Simulation summary

crystal, space group, case, functional, result, observed
Hf2TiNbN4, "Pmmm, No. 47", -, AM05, ΔEf -1.8 eV atom⁻¹, -
ordered CdSe0.5S0.5, "P-4m2, No. 115", +2% uniaxial strain parallel to [100], DFT-PBEsol, lattice parameter c 5.868 Å; calculated density 5.242 g/cm^3; mean NN distance 2.564 Å; smallest first-neighbour distance of cadmium 2.541 Å; first-shell Cd bond distance (max.) 2.630 Å; mean transverse strain ε_trans -0.734 %, -
ZnS (zinc sulphide), "P63/mmc, No. 194", -, HSE06@PBE, computed bandgap 1.4 eV, "ZnS (sphalerite, F-43m): band gap = 3.7 eV (0 K)"
InTe (indium monotelluride), "P63/mmc, No. 194", under 1.5 GPa pressure, PBE+D3(BJ), H − H(R3m) 5.04 meV atom⁻¹, -
Ga4BAs2Sb3, "R3m, No. 160", -, vdW-DF-cx, computed bandgap 0.0 eV, -
Co2Ge, Pnma, -, DFT-PBE, electronic DOS in a window of about ±0.4 eV centered on the Fermi energy 1.018 states/eV per atom; spin polarisation of the electronic states near the Fermi level -30.12 %; maximum site-projected spin moment 0.782 μB, -
NbFeSb (niobium iron antimonide), "F-43m, No. 216", -, DFT-r2SCAN, cell parameter a 5.923 Å; calculated density 8.647 g/cm^3; mean NN distance 2.565 Å; smallest first-neighbour distance of niobium 2.565 Å; first-shell Nb bond distance (max.) 2.565 Å, a = 5.95 Å (half-Heusler)
ordered Cd0.5Hg0.5S, "P3m1, No. 156", -, PET-MAD-S 1.6 (machine-learned potential), cell volume per atom 26 Å3/atom, -